DFT-r2SCAN predicts that Al₂B₆N₅P₃ (P3m1, trigonal) has a formation enthalpy of -0.58 eV atom⁻¹.